Calculated properties

r2SCAN meta-GGA predicts that AgCuCl6 [R-3] (pressurized to 4.5 GPa) has a lattice parameter a of 5.812 angstrom, a c lattice constant of 16.24 angstrom, a theoretical density of 4.028 g/cc, a mean nearest-neighbour (NN) spacing of 2.315 angstrom, a minimum first-shell coordination distance d_min of Cl of 2.297 angstrom and a distance from chlorine to the furthest atom in its first coordination sphere of 2.436 angstrom.
DFT (PBEsol) predicts that WPd12 [Im-3] has a lattice parameter a of 7.328 angstrom, a theoretical density of 12.33 g/cc and a mean nearest-neighbour (NN) spacing of 2.627 angstrom.